DFT results

With GGA-PBEsol, we obtain for tetragonal In$_{6}$P$_{5}$As in P-4m2, No. 115 a formation energy per atom of -0.20 eV atom⁻¹.

Calculations on cubic V$_{6}$AlSb in Pm-3, No. 200 with GGA-PBE yield a volume of 14.5 Å3/atom.

With GGA-PBEsol, we obtain for tetragonal YBaCuFeO$_{5}$ in P4mm, No. 99 a magnetic moment of 0.49 Bohr magnetons per atom.

Calculations on tetragonal GeSnSeTe in P4/mmm, No. 123 with PET-MAD-S 1.6 (machine-learned potential) yield an elastic stiffness coefficient c$_{44}$ of 16.09 GPa, a VRH Poisson's ratio of 0.246, an isotropic aggregate V$_{P}$ of 3.736 km/s, a S-wave velocity of the polycrystalline material of 2.168 km/s and a Debye temperature (elastic) of 237.9 K.

With GGA-PBE, we obtain for H4AsF in P63mc a mean electronic dielectric constant ε$_{∞}$ of 1.644, a zero-frequency electronic refractive index (directional average) of 1.282 and a n$_{e}$ − n$_{o}$ of 0.084.

Calculations on tetragonal Pb$_{3}$HfTi$_{2}$O$_{9}$ in P4/mmm, No. 123 with GGA-PBE (remark: doubtful) yield a directionally averaged hole effective mass (harmonic mean) of 0.451 m₀.

Calculations on orthorhombic Ca$_{3}$In$_{2}$As$_{4}$ in Pnnm, No. 58 with GGA-PBEsol yield a maximum first-shell As–neighbour separation r$_{max}$ of 3.304 Å.

Calculations on trigonal In$_{3}$GaSe$_{3}$S in P3m1, No. 156 with SevenNet-l3i5+D3(BJ) (machine-learned potential) yield a Hill shear modulus of 11.95 GPa, a Young's modulus E in the Hill approximation of 31.80 GPa, an elastic stiffness coefficient c$_{11}$ of 65.38 GPa, an elastic stiffness coefficient c$_{12}$ of 33.51 GPa, an elastic stiffness coefficient c$_{13}$ of 13.76 GPa and an elastic stiffness coefficient c$_{33}$ of 42.67 GPa.